## Ni₄Rh₅Cu [P4/mmm]
MACE-MPA-0 (machine-learned potential) results
remark: without LO-TO splitting
ω_max(Γ): 224 cm⁻¹